DFT results

| formula | symmetry | case | theory | onset of strong absorption (10 per μm) [eV] | reflectance at 589 nm [%] | refractive index at 589 nm | extinction coefficient at 589 nm | refractive index at 193 nm | extinction coefficient at 193 nm | expt. |
|---|---|---|---|---|---|---|---|---|---|---|
| Zn2Be2STe3 | Pmm2 | - | B1WC | 3.602 | 21.91 | 2.760 | 0.000 | 2.203 | 2.671 | - |
| Zn5MgS6 | C222 | -2% [001] uniaxial strain | DFT-PBEsol | 3.701 | 20.93 | 2.686 | 0.003 | 2.285 | 2.159 | - |
| RbFr3BrCl3 | Amm2 | - | DD-r2SCANH | 8.076 | 4.368 | 1.528 | 0.000 | 1.680 | 0.000 | - |
| InSc3YN5 | Imm2 | - | DFT-PBEsol | 1.741 | 35.43 | 3.720 | 0.877 | 2.505 | 1.966 | - |
| orthorhombic perovskite InBiO3 | Pna21 | +0.75% equibiaxial strain in (100) | DFT-PBEsol | 3.032 | 21.89 | 2.759 | 0.000 | 1.925 | 1.583 | - |
| CdNa2SiSe4 | I-42m | - | DFT-r2SCAN | 3.116 | 17.94 | 2.469 | 0.021 | 2.334 | 1.266 | - |
| CS2 | Cmce | -2.4% equibiaxial strain in (001) | r2SCAN+rVV10 | 3.349 | 17.71 | 2.453 | 0.000 | 1.248 | 0.066 | - |
| thortveitite-type Mg2As2O7 | - | - | mTASK | 6.661 | 5.572 | 1.618 | 0.000 | 1.923 | 0.073 | - |
| NaHSe | P4/nmm | - | r2SCAN+D3(BJ) | 4.909 | 10.24 | 1.941 | 0.000 | 3.093 | 1.116 | - |
| YCa2SbO6 | Fm-3m | - | DFT-r2SCAN | 5.549 | 10.26 | 1.942 | 0.000 | 2.706 | 1.198 | - |
| Al2SiO5 | Pnnm | external pressure of 4 GPa | DFT-PBEsol | 7.014 | 6.840 | 1.708 | 0.000 | 1.963 | 0.086 | Al2SiO5 (andalusite, Pnnm) at ambient pressure: refractive index 1.63 (at 589 nm, single value listed) |
| Ca5B3O9F | Cm | - | HSEsol | 7.750 | 5.991 | 1.648 | 0.000 | 1.879 | 0.003 | - |